[r²SCAN with a full core hole] a-InGaZnO4 at a low density of 4.75 g/cm³, O atom (neighbours Ga at 1.78 Å (which has 4 O), Zn at 2.03 Å (4 O), In at 2.07 Å (4 O)), no defects, quench #3, broadening = 1 eV, energy calibrated to expt. ZnO peak (remark: such values missed their lab check; a learned potential made the glass): E_onset (O K-edge, σ = 0.25 Mb) = 531.72 eV, center of mass of the O K-edge XAS spectrum between 528 and 548 eV = 538.63 eV, oxygen K-edge absorption peak energy (1st of 3 peaks) = 533.6 eV, energy position of oxygen K-edge XANES peak 2 of 3 = 536.1 eV, oxygen K-edge NEXAFS peak position (3rd peak out of 3) = 544.2 eV